Computed values

dissociation of adsorbed (CH₃)₂NNH₂ into adsorbed CH₃N(CH₂)NH₂ and H on CH₂CHCH₂-precovered Mo(110) (2.7 CH₂CHCH₂ per nm²), supercell area of 1.12 nm²; optB88-vdW//rev-vdW-DF2 (remark: the same calculation in rev-vdW-DF2 missed its lab check on clean surfaces' barriers; any barrier to entering the layer is left out); TS energy vs. gas-phase reactant -0.59 eV